Calculated properties

With r2SCAN+rVV10 with HSE06 band edges, we obtain for aluminum in an interstitial position in 3R-molybdenum(IV) sulfide (remark: a charge may not be stable; a lower state may be missing) a most positive thermodynamically stable charge state of 3 e. Calculations on antimony-site boron in aluminium antimonide with r2SCAN+rVV10 with HSE06 band edges (remark: a further charge may be stable) yield a most positive thermodynamically stable charge state of 0.00 e and a lower limit of the stable charge states of -2 e. Calculations on Si on Ga's site in GaAl7N8 (Cm) (an ordered alloy) with DFT-HSE06 (remark: this method missed its lab check) yield a most positive thermodynamically stable charge state of 1 e and a lower limit of the stable charge states of 0.00 e. With DD-RSH-CAM, we obtain for fluorine in an interstitial position in gallium monophosphide (remark: a lower state may be missing; this method missed its lab check) a most positive thermodynamically stable charge state of 1 e and a lower limit of the stable charge states of -1 e. With DFT-HSE06, we obtain for tin-site cobalt in rutile tin(IV) oxide (remark: a charge may not be stable; the carriers may be the host's own; a further charge may be stable; this method missed its lab check) a most positive thermodynamically stable charge state of 3 e. Calculations on silicon-site antimony in beta-trisilicon tetranitride (P6<sub>3</sub>/m) with DFT-HSE06 (remark: a further charge may be stable; this method missed its lab check) yield a most positive thermodynamically stable charge state of 1 e and a lower limit of the stable charge states of -3 e. With DD-RSH-CAM, we obtain for Hf on In's site in zinc-blende InSb (F-43m) (remark: this method missed its lab check) a most positive thermodynamically stable charge state of 1 e and a lower limit of the stable charge states of 0.00 e. With DFT-HSE06, we obtain for interstitial Mn in alpha-GeTe (R3m) (remark: a lower state may be missing; a further charge may be stable; this method missed its lab check) a most positive thermodynamically stable charge state of 2 e and a lower limit of the stable charge states of 0.00 e.